formula; space group; system; functional; remark; result
LiAl3P2S2; Pmc21; -; an optimally tuned hybrid (PBE-based); -; "computed excess of the least direct gap over the band gap, by the optimally tuned hybrid 0.00 eV; tuned share of exact exchange at short range 39.1 %; spread of the Wannier function that it's tuned on 1.94 Å²"
BaHgC2O6; P21/c; -; an optimally tuned hybrid (PBE-based, with a spin-orbit correction); -; computed excess of the least direct gap over the band gap, by the optimally tuned hybrid 0.23 eV
LiNa3Ge2O6; C2/m; -; an optimally tuned hybrid (PBE-based, with a spin-orbit correction); -; computed excess of the least direct gap over the band gap, by the optimally tuned hybrid 0.20 eV
AuCs6SbTe; P-6; -; an optimally tuned hybrid (PBE-based, with a spin-orbit correction); -; computed excess of the least direct gap over the band gap, by the optimally tuned hybrid 0.00 eV
alpha-cesium orthomolybdate; -; -; an optimally tuned hybrid (PBE-based, with a spin-orbit correction); -; computed excess of the least direct gap over the band gap, by the optimally tuned hybrid 0.01 eV
double perovskite InNaCs2F6; -; -; an optimally tuned hybrid (PBE-based, with a spin-orbit correction); -; computed excess of the least direct gap over the band gap, by the optimally tuned hybrid 0.00 eV
lithium hexafluorophosphate (LiPF6); R-3; -; an optimally tuned hybrid (PBE-based); -; "computed excess of the least direct gap over the band gap, by the optimally tuned hybrid 0.00 eV; tuned share of exact exchange at short range 49.0 %; spread of the Wannier function that it's tuned on 2.25 Å²"
InTeBr; P21/c; -; an optimally tuned hybrid (PBE-based, with a spin-orbit correction); -; computed excess of the least direct gap over the band gap, by the optimally tuned hybrid 0.00 eV
KAu3S2 (potassium gold sulfide); P-3m1; -; an optimally tuned hybrid (PBE-based, with a spin-orbit correction); -; computed excess of the least direct gap over the band gap, by the optimally tuned hybrid 0.51 eV
LaLuSe3 (lanthanum lutetium selenide); Cmcm; -; an optimally tuned hybrid (PBE-based, with a spin-orbit correction); -; computed excess of the least direct gap over the band gap, by the optimally tuned hybrid 0.57 eV
MgBrCl; P21/c; -; an optimally tuned hybrid (PBE-based, with a spin-orbit correction); -; computed excess of the least direct gap over the band gap, by the optimally tuned hybrid 0.00 eV
K2NiCl6 (potassium nickel chloride); Fm-3m; -; an optimally tuned hybrid (PBE-based); -; "computed excess of the least direct gap over the band gap, by the optimally tuned hybrid 0.03 eV; tuned share of exact exchange at short range 32.2 %; spread of the Wannier function that it's tuned on 3.07 Å²"
thallium tetrafluoroaluminate (TlAlF4); I4/mcm; -; an optimally tuned hybrid (PBE-based, with a spin-orbit correction); -; computed excess of the least direct gap over the band gap, by the optimally tuned hybrid 0.14 eV
otavite (cadmium(II) carbonate); R-3c; -; an optimally tuned hybrid (PBE-based, with a spin-orbit correction); -; computed excess of the least direct gap over the band gap, by the optimally tuned hybrid 0.85 eV
Mg2HfO4 (magnesium hafnium oxide); Imma; -; an optimally tuned hybrid (PBE-based, with a spin-orbit correction); -; computed excess of the least direct gap over the band gap, by the optimally tuned hybrid 0.01 eV
Na2PbI4 (sodium lead iodide); I4/mmm; -; an optimally tuned hybrid (PBE-based, with a spin-orbit correction); -; computed excess of the least direct gap over the band gap, by the optimally tuned hybrid 0.00 eV
rhombohedral bismuth(III) iodide; -; -; an optimally tuned hybrid (PBE-based, with a spin-orbit correction); -; computed excess of the least direct gap over the band gap, by the optimally tuned hybrid 0.10 eV
BaBe2N2; I4/mcm; -; an optimally tuned hybrid (PBE-based, with a spin-orbit correction); -; computed excess of the least direct gap over the band gap, by the optimally tuned hybrid 0.06 eV
zinc aluminum selenide (ZnAl2Se4); Amm2; -; an optimally tuned hybrid (PBE-based, with a spin-orbit correction); -; computed excess of the least direct gap over the band gap, by the optimally tuned hybrid 0.17 eV
NaTbS2 (sodium terbium sulfide); R-3m; permittivity: PBEsol; an optimally tuned hybrid (PBE-based, from PBEsol's permittivity); 4f levels left out; "computed excess of the least direct gap over the band gap, by the optimally tuned hybrid 0.90 eV; tuned share of exact exchange at short range 34.2 %; spread of the Wannier function that it's tuned on 2.25 Å²"
NaCl-type cadmium monosulfide; -; -; an optimally tuned hybrid (PBE-based, with a spin-orbit correction); -; computed excess of the least direct gap over the band gap, by the optimally tuned hybrid 1.74 eV
platinous iodide (PtI2); R-3; -; an optimally tuned hybrid (PBE-based, with a spin-orbit correction); -; computed excess of the least direct gap over the band gap, by the optimally tuned hybrid 0.09 eV
defect chalcopyrite cadmium gallium sulfide; I-4; -; an optimally tuned hybrid (PBE-based, with a spin-orbit correction); -; computed excess of the least direct gap over the band gap, by the optimally tuned hybrid 0.00 eV
ordered CaSe0.25S0.75; P2/c; -; an optimally tuned hybrid (PBE-based, with a spin-orbit correction); -; computed excess of the least direct gap over the band gap, by the optimally tuned hybrid 0.00 eV
SrMg2Br6; R-3; -; an optimally tuned hybrid (PBE-based, with a spin-orbit correction); -; computed excess of the least direct gap over the band gap, by the optimally tuned hybrid 0.00 eV
NaIn2AlF6 (sodium indium aluminum fluoride); Fm-3m; -; an optimally tuned hybrid (PBE-based, with a spin-orbit correction); -; computed excess of the least direct gap over the band gap, by the optimally tuned hybrid 0.00 eV
monobasic potassium phosphate (KH2PO4); Fdd2; -; an optimally tuned hybrid (PBE-based); -; "computed excess of the least direct gap over the band gap, by the optimally tuned hybrid 0.01 eV; tuned share of exact exchange at short range 39.8 %; spread of the Wannier function that it's tuned on 3.45 Å²"
Ba2OTe; P4/nmm; -; an optimally tuned hybrid (PBE-based, with a spin-orbit correction); -; computed excess of the least direct gap over the band gap, by the optimally tuned hybrid 0.00 eV
cesium fluoborate (CsBF4); P63mc; -; an optimally tuned hybrid (PBE-based, with a spin-orbit correction); -; computed excess of the least direct gap over the band gap, by the optimally tuned hybrid 0.00 eV
kalsilite (AlKSiO4); P63; -; an optimally tuned hybrid (PBE-based); -; "computed excess of the least direct gap over the band gap, by the optimally tuned hybrid 0.09 eV; tuned share of exact exchange at short range 38.0 %; spread of the Wannier function that it's tuned on 1.45 Å²"
MoNICl2; P-1; -; an optimally tuned hybrid (PBE-based, with a spin-orbit correction); -; computed excess of the least direct gap over the band gap, by the optimally tuned hybrid 0.00 eV
ZnBe2N2 (zinc beryllium nitride); R3m; -; an optimally tuned hybrid (PBE-based, with a spin-orbit correction); -; computed excess of the least direct gap over the band gap, by the optimally tuned hybrid 0.27 eV